First-principles data

When indium interstitial in amorphous Ta₄N (largest interstitial voids as initial sites, relaxed, arithmetic mean over sites) is calculated with DFT-r2SCAN (remark: a learned potential made the glass), the Bader charge of In (at the easiest hop's saddle) is -0.48 e, the Bader volume of In (at the easiest hop's saddle) is 20.9 Å³, the magnetic moment of In (at the easiest hop's saddle) is 0 μB and the distance from In to its nearest atom (at the easiest hop's saddle) is 2.70 Å.